DFT results

Task: estimate the r2SCAN meta-GGA result for SiO2 (P3121) (α-quartz structure, in tension along [2-1-13], other stresses relaxed) (remark: the indices depend on the axes' setting, which may be turned 180° about c from the usual one; on a k-mesh that may miss the band edges).
Answer: calculated band gap (at 0% tensile strain) 6.62 eV, calculated band gap (at 1% tensile strain) 6.58 eV, calculated band gap (at 2.5% tensile strain) 6.50 eV, calculated band gap (at 5% tensile strain) 6.31 eV, calculated band gap (at 6.2% tensile strain) 6.24 eV and calculated band gap (at 6.6% tensile strain) 6.25 eV

Q: What does r2SCAN meta-GGA give for monoclinic (P21/c) HfO2 with Er on 6.25% of the cation sites and compensating vacancies on 1.56% of the O sites (clamped to the polar phase's (111) plane at -2% biaxial strain, in its own lowest orientation, one quasi-random Hf30Er2O63 cell) (remark: not checked against measurements; the monoclinic phase is strongly distorted; 4f levels left out)?
A: The calculated band gap (counting any defect levels) is 4.48 eV.

Q: What does transition-state theory on r2SCAN+rVV10 give for tricarbonyl(trimethylenemethane)ruthenium adsorbed on a full inhibitor layer of acetylacetone (enol) (bound by Hacac → C5H7O2* + ½ H2; 3.3 per nm²) on bare Mo(110) (1.54 nm² cell, gas at 10 Pa) (remark: not checked against measurements; with estimated vibrations)?
A: The log10 of the equilibrium fractional coverage by the intact molecule, ignoring reactions (250 °C) is -9.2.

Q: What does r2SCAN meta-GGA give for an O atom (bonded to 1 In and 2 Ga; 3.18 Å from the defect) at interstitial H (charge -1; as a hydroxyl; nearest metals Zn at 2.3 Å, Zn at 2.4 Å, Ga at 2.5 Å, In at 2.7 Å and In at 3.0 Å) in amorphous InGaZnO_x (In/Ga/Zn molar ratio 1/2/1) (remark: such values missed their lab check; a learned potential made the glass; metals trap two of the electrons, and in HSE06 such forms are almost never as stable as charge +1)?
A: The quadrupole coupling C_Q of ¹⁷O is 5.26 MHz and the field-gradient asymmetry η is 0.48.

Task: estimate the CCSD(T)//ωB97X-D3(BJ) result for Mo(CO)5 + HCl → MoHCl(CO)5 (gas phase, oxidative addition) (remark: the same calculation in ωB97M-V missed its lab check on activation energies; part of the path wasn't followed, so the barrier may be higher; its basis overbinds saddles with such heavy atoms, so the barrier is probably too low).
Answer: activation enthalpy at 298 K (from separated reactants, singlet path) -14.9 kJ/mol

Task: estimate the DD-r2SCAN result for Si on N's site in wurtzite AlN (P63mc) (net spin 1 μB at charge +4 and 2 μB at charge +3) (remark: it has rearranged away from the named sites; one charge is never the lowest (negative U); an unsure charge correction; one vibration describes it poorly; such barriers missed their lab check, and real ones can be far lower).
Answer: Marcus capture barrier (electron capture at charge +4) 1.70 eV and Marcus capture barrier (hole capture at charge +3) 0.01 eV

Task: estimate the rev-vdW-DF2 on r2SCAN+rVV10 geometries result for the reaction Si-O + H2S → Si-SH + H-O of one molecule with one Si-O bond in organosilicate glass (SiCOH) with two methyl groups to three Si (modelled as Si27C18O45H54) (mean over 3 typical bonds) (remark: the same calculation in r2SCAN+rVV10 missed its lab check on reaction energies; the glass is a bond-switching model).
Answer: reaction energy (from the free gas and the empty glass, negative if favourable) 0.79 eV

Task: estimate the scalar-relativistic r2SCAN result for an isolated neutral I–W atom pair (screened-to-unscreened ratio of the internuclear potential, for the lowest state found) (remark: not checked against measurements; lacks spin-orbit coupling, which matters here).
Answer: screening function (1.2 Å apart) 0.00285, screening function (1.3 Å apart) 0.00207, screening function (1.4 Å apart) 0.00150, screening function (1.5 Å apart) 0.00106, screening function (1.6 Å apart) 0.000732 and screening function (1.8 Å apart) 0.000308

Task: estimate the r2SCAN molecular dynamics result for one impact of a neutral 25 eV Ar atom on initially bare Si(100), with buckled dimers (p(2×2)), after adding 10.2 Cl per nm² (incident along the normal, on a line that passes 1.95 Å from Cl 1.1 Å below the top and 1.75 Å from Si 4.3 Å below the top, slab at 0 K) (remark: not checked against measurements; a longer run might end differently; one trajectory, not a mean).
Answer: number of the slab's bonds left broken (between the atoms that remain, after relaxing) 2 and number of new bonds in the slab (between the atoms that remain, after relaxing) 2

Task: estimate the r2SCAN+rVV10 result for Lu-doped wurtzite GaN with Lu on 8.33% of cation sites ((0001) film, ε<sub>xx</sub> = ε<sub>yy</sub> = 0%, single SQS cell (Ga<sub>44</sub>Lu<sub>4</sub>N<sub>48</sub>)) (remark: the same calculation in HSE06 missed its lab check).
Answer: calculated band gap (counting any defect levels) 2.41 eV

Q: What does a collision-limit estimate on PBE0-D3(BJ) give for the gas-phase reaction RhCp(CO)(SMe2) → RhCp(SMe2) + CO (remark: not checked against measurements; a ground state's spin is unsure)?
A: The log10 of an upper bound on the high-pressure rate constant in s⁻¹ (200 °C) is -7.2, the log10 of an upper bound on the high-pressure rate constant in s⁻¹ (300 °C) is -2.6 and the log10 of an upper bound on the high-pressure rate constant in s⁻¹ (400 °C) is 0.7.

Q: What does r2SCAN meta-GGA give for a Zn atom (bonded to 4 O; 2.76 Å from the defect) at interstitial H (charge +1; as a hydroxyl; nearest metals Zn at 2.3 Å, In at 2.5 Å, Zn at 2.6 Å, Ga at 2.6 Å and Zn at 2.8 Å) in amorphous InGaZnO<sub>4</sub> (remark: such values missed their lab check; a learned potential made the glass; the sign means little, as η is near 1)?
A: The quadrupole coupling C_Q of ⁶⁷Zn is -18.4 MHz and the field-gradient asymmetry η is 0.99.